Task: estimate the an independent-particle absorption spectrum (r2SCAN, shifted to HSE06's gap) result for RbMgBO₃ (P2₁3, #198) (gap: HSE06, wavelength: 589, thickness: 500).
Answer: computed absorption onset relative to the band gap 0.75 eV, refractive index n (λ = 589 nm) 1.58 and birefringence at 589 nm 0.000

Q: What does r2SCAN give for La₂Zr₃Ru₂SnTe (P4/nmm, #129) (remark: the magnetic order is undecided)?
A: The net magnetic moment μ is 0.00 μB/atom.